Simulation summary

| crystal | space group | functional | result |
|---|---|---|---|
| Ge4SSe3 | Pm | DFT-LDA | hole mass (harmonic mean over directions) 0.614 m_e |
| TaVB4 | Immm | PET-OMAD-S (machine-learned potential) | energy of formation -0.74 eV per atom |